Simulation summary

* gas-phase reaction Zr(NMe2)4(NHMe2) → Zr(NMe2)4 + HNMe2: a collision-limit estimate on ωB97M(2)//PBE0-D3(BJ) (remark: not checked against measurements) upper limit of log10 k∞ (k∞ in s⁻¹) at 200 °C 12.9
* gas-phase reaction SiH2(OH2) → SiH2 + H2O: a collision-limit estimate on CCSD(T)//PBE0-D3(BJ) (remark: not checked against measurements) upper limit of log10 k∞ (k∞ in s⁻¹) at 200 °C 10.3, upper limit of log10 k∞ (k∞ in s⁻¹) at 300 °C 11.3, upper limit of log10 k∞ (k∞ in s⁻¹) at 400 °C 12.0
* the gas-phase reaction GeCp2 → GeCp + Cp: a collision-limit estimate on PBE0-D3(BJ) (remark: not checked against measurements) upper limit of log10 k∞ (k∞ in s⁻¹) at 200 °C -10.3, upper limit of log10 k∞ (k∞ in s⁻¹) at 300 °C -5.1, upper limit of log10 k∞ (k∞ in s⁻¹) at 400 °C -1.4
* gas-phase reaction WF6(NH2Me) → WF6 + MeNH2: a collision-limit estimate on ωB97M-V//PBE0-D3(BJ) (remark: not checked against measurements) upper limit of log10 k∞ (k∞ in s⁻¹) at 200 °C 11.1, upper limit of log10 k∞ (k∞ in s⁻¹) at 300 °C 12.3
* gas-phase reaction BMe2(nPr) → BMe2 + nPr: a collision-limit estimate on PBE0-D3(BJ) (remark: not checked against measurements) upper limit of log10 k∞ (k∞ in s⁻¹) at 200 °C -24.7, upper limit of log10 k∞ (k∞ in s⁻¹) at 300 °C -16.8, upper limit of log10 k∞ (k∞ in s⁻¹) at 400 °C -11.4
* gas-phase reaction Ge(OiPr)2 → Ge(OiPr) + OiPr: a collision-limit estimate on r2SCAN-D4//PBE0-D3(BJ) (remark: not checked against measurements) upper limit of log10 k∞ (k∞ in s⁻¹) at 200 °C -21.8, upper limit of log10 k∞ (k∞ in s⁻¹) at 300 °C -14.6, upper limit of log10 k∞ (k∞ in s⁻¹) at 400 °C -9.4
* gas-phase reaction V(NEt2)4 → V(NEt2)3 + NEt2: a collision-limit estimate on ωB97M(2)//PBE0-D3(BJ) (remark: not checked against measurements) upper limit of log10 k∞ (k∞ in s⁻¹) at 200 °C -13.1, upper limit of log10 k∞ (k∞ in s⁻¹) at 300 °C -7.2, upper limit of log10 k∞ (k∞ in s⁻¹) at 400 °C -3.0
* gas-phase reaction [NbCl5]2 → 2 NbCl5: a collision-limit estimate on ωB97M(2)//PBE0-D3(BJ) (remark: not checked against measurements) upper limit of log10 k∞ (k∞ in s⁻¹) at 200 °C 11.4, upper limit of log10 k∞ (k∞ in s⁻¹) at 300 °C 12.7
* gas-phase reaction Ir(EtCp)(CO)2 → Ir(CO)2 + EtCp: a collision-limit estimate on ωB97M-V//PBE0-D3(BJ) (remark: not checked against measurements; spin-orbit coupling is treated only roughly) upper limit of log10 k∞ (k∞ in s⁻¹) at 200 °C -22.6, upper limit of log10 k∞ (k∞ in s⁻¹) at 300 °C -15.2, upper limit of log10 k∞ (k∞ in s⁻¹) at 400 °C -10.1
* gas-phase reaction Cr(CO)5(NMe3) → Cr(CO)4(NMe3) + CO: a collision-limit estimate on CCSD(T)//PBE0-D3(BJ) (remark: not checked against measurements; the program warned about an electronic state) upper limit of log10 k∞ (k∞ in s⁻¹) at 200 °C 3.8, upper limit of log10 k∞ (k∞ in s⁻¹) at 300 °C 6.5, upper limit of log10 k∞ (k∞ in s⁻¹) at 400 °C 8.4
* gas-phase reaction W(NtBu)2F2 → W(NtBu)2F + F: a collision-limit estimate on r2SCAN-D4//PBE0-D3(BJ) (remark: not checked against measurements) upper limit of log10 k∞ (k∞ in s⁻¹) at 200 °C -45.1, upper limit of log10 k∞ (k∞ in s⁻¹) at 300 °C -34.0, upper limit of log10 k∞ (k∞ in s⁻¹) at 400 °C -26.3
* gas-phase reaction SiH3(NSi2H6) → SiH3 + NSi2H6, NSi2H6: disilylamido: a collision-limit estimate on r2SCAN-D4//PBE0-D3(BJ) (remark: not checked against measurements) upper limit of log10 k∞ (k∞ in s⁻¹) at 200 °C -26.9, upper limit of log10 k∞ (k∞ in s⁻¹) at 300 °C -18.9, upper limit of log10 k∞ (k∞ in s⁻¹) at 400 °C -13.3
* gas-phase reaction HfCl3(NSi2H6) → HfCl3 + NSi2H6, NSi2H6: disilylamido: a collision-limit estimate on ωB97M(2)//PBE0-D3(BJ) (remark: not checked against measurements) upper limit of log10 k∞ (k∞ in s⁻¹) at 200 °C -34.3, upper limit of log10 k∞ (k∞ in s⁻¹) at 300 °C -24.9, upper limit of log10 k∞ (k∞ in s⁻¹) at 400 °C -18.3
* the gas-phase reaction Fe(CO)4(OH2) → Fe(CO)4 + H2O: a collision-limit estimate on CCSD(T)//PBE0-D3(BJ) (remark: not checked against measurements; a ground state's spin is unsure; a large T1 diagnostic) upper limit of log10 k∞ (k∞ in s⁻¹) at 200 °C 10.4, upper limit of log10 k∞ (k∞ in s⁻¹) at 300 °C 11.6, upper limit of log10 k∞ (k∞ in s⁻¹) at 400 °C 12.5
* gas-phase reaction PbMe2 → PbMe + Me: a collision-limit estimate on ωB97M-V//PBE0-D3(BJ) (remark: not checked against measurements; spin-orbit coupling is treated only roughly) upper limit of log10 k∞ (k∞ in s⁻¹) at 200 °C -2.8, upper limit of log10 k∞ (k∞ in s⁻¹) at 300 °C 0.7, upper limit of log10 k∞ (k∞ in s⁻¹) at 400 °C 3.2
* gas-phase reaction SnMe3(GeH3) → SnMe3 + GeH3: a collision-limit estimate on CCSD(T)//PBE0-D3(BJ) (remark: not checked against measurements) upper limit of log10 k∞ (k∞ in s⁻¹) at 200 °C -12.2, upper limit of log10 k∞ (k∞ in s⁻¹) at 300 °C -6.9, upper limit of log10 k∞ (k∞ in s⁻¹) at 400 °C -3.2